Simulation summary

According to r2SCAN, ScZr2Ru4Al (R-3m, #166) has a size of the Zr NMR quadrupolar coupling C_Q of 2.12 MHz, a frequency of the uppermost Zr NQR line of 0.635 MHz, a principal component of the electric field gradient at the aluminum site of -0.47 ×10²¹ V/m², a η of the EFG at Al of 0.00, a size of the Al NMR quadrupolar coupling C_Q of 1.66 MHz and a frequency of the uppermost Al NQR line of 0.499 MHz. According to r2SCAN+U, BaCuCrF7 (Cc) has a size of the Cu NMR quadrupolar coupling C_Q of 146 MHz, a frequency of the uppermost Cu NQR line of 73.0 MHz, a principal component of the electric field gradient at the chromium site of -1.41 ×10²¹ V/m², a η of the EFG at Cr of 0.37, a size of the Cr NMR quadrupolar coupling C_Q of 5.11 MHz and a frequency of the uppermost Cr NQR line of 2.61 MHz. At the r2SCAN level, LaSc2P3 (P-3m1, #164) shows a size of the Sc NMR quadrupolar coupling C_Q of 0.643 MHz and a frequency of the uppermost Sc NQR line of 0.138 MHz. At the r2SCAN level, Ni2Cu3Al (Cmmm, #65) shows a size of the Al NMR quadrupolar coupling C_Q of 3.80 MHz and a frequency of the uppermost Al NQR line of 1.13 MHz. At the r2SCAN level, BaPd2Au3 (P6/mmm, #191) shows a size of the Pd NMR quadrupolar coupling C_Q of 123 MHz and a frequency of the uppermost Pd NQR line of 36.8 MHz. According to r2SCAN+U+rVV10, KMnInBr4 (P21/m) has a size of the Mn NMR quadrupolar coupling C_Q of 12.1 MHz, a frequency of the uppermost Mn NQR line of 3.51 MHz, a principal component of the electric field gradient at the indium site of -1.70 ×10²¹ V/m², a η of the EFG at In of 0.88, a size of the In NMR quadrupolar coupling C_Q of 31.7 MHz and a frequency of the uppermost In NQR line of 4.94 MHz. According to r2SCAN, NiCu2Zn2 (Cmmm, #65) has a size of the Cu NMR quadrupolar coupling C_Q of 8.72 MHz, a frequency of the uppermost Cu NQR line of 4.54 MHz, a principal component of the electric field gradient at the zinc site of -2.01 ×10²¹ V/m², a η of the EFG at Zn of 0.19, a size of the Zn NMR quadrupolar coupling C_Q of 5.94 MHz and a frequency of the uppermost Zn NQR line of 1.77 MHz. At the r2SCAN level, BaMgAsF (P4/nmm, #129) shows a size of the Mg NMR quadrupolar coupling C_Q of 1.75 MHz, a frequency of the uppermost Mg NQR line of 0.526 MHz, a principal component of the electric field gradient at the arsenic site of 0.106 ×10²¹ V/m², a η of the EFG at As of 0.00, a size of the As NMR quadrupolar coupling C_Q of 0.800 MHz and a frequency of the uppermost As NQR line of 0.400 MHz. According to r2SCAN+rVV10, C9H10ClNO5S (P-1) has a size of the S NMR quadrupolar coupling C_Q of 34.3 MHz, a frequency of the uppermost S NQR line of 17.7 MHz, a principal component of the electric field gradient at the chlorine site of 37.0 ×10²¹ V/m², a η of the EFG at Cl of 0.22, a size of the Cl NMR quadrupolar coupling C_Q of 73.1 MHz and a frequency of the uppermost Cl NQR line of 36.8 MHz. According to r2SCAN, Sr2LaPd4Ge4 (Immm, #71) has a size of the La NMR quadrupolar coupling C_Q of 20.9 MHz and a frequency of the uppermost La NQR line of 4.19 MHz. According to r2SCAN, Hf2V3Ge (P6_3/mmc, #194) has a size of the V NMR quadrupolar coupling C_Q of 4.57 MHz, a frequency of the uppermost V NQR line of 0.959 MHz, a principal component of the electric field gradient at the germanium site of -8.14 ×10²¹ V/m², a η of the EFG at Ge of 0.07, a size of the Ge NMR quadrupolar coupling C_Q of 38.6 MHz and a frequency of the uppermost Ge NQR line of 6.43 MHz. At the r2SCAN+rVV10 level, Ti2PdBi (P-3m1, #164) shows a size of the Bi NMR quadrupolar coupling C_Q of 146 MHz and a frequency of the uppermost Bi NQR line of 24.3 MHz. According to r2SCAN, Sc2ZrPt (Cmcm, #63) has a size of the Zr NMR quadrupolar coupling C_Q of 36.3 MHz and a frequency of the uppermost Zr NQR line of 9.65 MHz. At the r2SCAN level, TiNbPd14 (P4/mmm, #123) shows a size of the Nb NMR quadrupolar coupling C_Q of 14.7 MHz and a frequency of the uppermost Nb NQR line of 2.46 MHz. According to r2SCAN, potassium magnesium trichloride (P4/mbm, #127) has a size of the Mg NMR quadrupolar coupling C_Q of 1.56 MHz and a frequency of the uppermost Mg NQR line of 0.467 MHz. According to r2SCAN, CoZn (P4/nmm, #129) has a size of the Zn NMR quadrupolar coupling C_Q of 0.869 MHz and a frequency of the uppermost Zn NQR line of 0.261 MHz. According to r2SCAN+rVV10, Eu(SH)I (P6_3mc, #186) has a size of the H NMR quadrupolar coupling C_Q of 0.153 MHz, a frequency of the uppermost H NQR line of 0.115 MHz, a principal component of the electric field gradient at the sulfur site of 15.8 ×10²¹ V/m², a η of the EFG at S of 0.00, a size of the S NMR quadrupolar coupling C_Q of 26.5 MHz and a frequency of the uppermost S NQR line of 13.2 MHz. At the r2SCAN level, Au2InGaO6 (C2/c, #15) shows a size of the Ga NMR quadrupolar coupling C_Q of 37.4 MHz and a frequency of the uppermost Ga NQR line of 18.7 MHz. According to r2SCAN, BaGa2Sn2 (I4/mmm, #139) has a size of the Ga NMR quadrupolar coupling C_Q of 15.7 MHz, a frequency of the uppermost Ga NQR line of 7.87 MHz, a principal component of the electric field gradient at the tin site of 3.95 ×10²¹ V/m² and a η of the EFG at Sn of 0.00. According to r2SCAN, Li2Ga3SbO8 (R-3m, #166) has a size of the Ga NMR quadrupolar coupling C_Q of 25.0 MHz, a frequency of the uppermost Ga NQR line of 13.2 MHz, a principal component of the electric field gradient at the antimony site of -6.51 ×10²¹ V/m², a η of the EFG at Sb of 0.00, a size of the Sb NMR quadrupolar coupling C_Q of 85.4 MHz and a frequency of the uppermost Sb NQR line of 25.6 MHz. According to r2SCAN, Au8Zn2Ga (C2/m, #12) has a size of the Ga NMR quadrupolar coupling C_Q of 32.5 MHz and a frequency of the uppermost Ga NQR line of 18.5 MHz. At the r2SCAN+rVV10 level, InAlF4 (C2/m, #12) shows a size of the Al NMR quadrupolar coupling C_Q of 6.44 MHz and a frequency of the uppermost Al NQR line of 1.71 MHz. According to r2SCAN+rVV10, K2TcOCl5 (Pnma) has a size of the Tc NMR quadrupolar coupling C_Q of 71.9 MHz, a frequency of the uppermost Tc NQR line of 12.0 MHz, a principal component of the electric field gradient at the oxygen site of -6.26 ×10²¹ V/m², a η of the EFG at O of 0.01, a size of the O NMR quadrupolar coupling C_Q of 3.88 MHz and a frequency of the uppermost O NQR line of 1.16 MHz. According to r2SCAN, CaZrGeO5 (P-1, #2) has a size of the Ge NMR quadrupolar coupling C_Q of 21.6 MHz and a frequency of the uppermost Ge NQR line of 3.36 MHz.